First-principles data

| Compound | Case | Functional | Remark | Result |
|---|---|---|---|---|
| adsorbate-free Pt(111) | one impact of a neutral 6.8 eV Xe atom, projectile launched 30° from the normal, aimed to miss one top-layer platinum atom by 1.24 Å and another by 1.32 Å, 0 K substrate, depths taken from the highest host atom, negative above it | r²SCAN molecular dynamics | one trajectory, not a mean | r(projectile–nearest atom) at t = 1.3 fs 4.45 angstrom; r(projectile–nearest atom) at t = 24 fs 3.76 angstrom; r(projectile–nearest atom) at t = 44.4 fs 3.15 angstrom; r(projectile–nearest atom) at t = 64.9 fs 2.56 angstrom; r(projectile–nearest atom) at t = 87.6 fs 2.12 angstrom; r(projectile–nearest atom) at t = 93 fs 2.11 angstrom |
| Si(100)-(2×1) with F-saturated dimers (1 F on each dimer Si) | one impact of a neutral 50 eV Ar atom, incident along the normal, on a line that passes 1.31 Å from Si 2.5 Å below the top and 0.63 Å from Si 3.9 Å below the top, slab at 0 K, depths below the host's highest atom, negative above it | r²SCAN molecular dynamics | one trajectory, not a mean | r(projectile–nearest atom) at t = 26.2 fs 2.66 angstrom; r(projectile–nearest atom) at t = 30.5 fs 2.28 angstrom; r(projectile–nearest atom) at t = 48 fs 1.44 angstrom; r(projectile–nearest atom) at t = 56 fs 2.02 angstrom; r(projectile–nearest atom) at t = 221 fs 2.75 angstrom; r(projectile–nearest atom) at t = 326 fs 2.46 angstrom |
| adsorbate-free W(100) | one impact of a neutral 25 eV He atom, incidence along the surface normal, impact parameter 1.08 Å with respect to first-layer W and 1.44 Å with respect to W at 1.5 Å depth, surface temperature 0 K, depth counted downward from the top host atom | r²SCAN molecular dynamics | one trajectory, not a mean | r(projectile–nearest atom) at t = 39.8 fs 3.81 angstrom |
| graphite(0001) surface | one impact of a neutral 30 eV Ar atom, incident along the normal, aimed at a point 0.1 Å from the highest C atom, on a line that passes 0.10 Å from C at the top and 1.36 Å from C at the top, slab at 0 K, depths below the host's highest atom, negative above it | r²SCAN molecular dynamics | one trajectory, not a mean | r(projectile–nearest atom) at t = 67.8 fs 2.18 angstrom; r(projectile–nearest atom) at t = 83.1 fs 2.64 angstrom; r(projectile–nearest atom) at t = 95.7 fs 3.26 angstrom; r(projectile–nearest atom) at t = 108 fs 3.82 angstrom |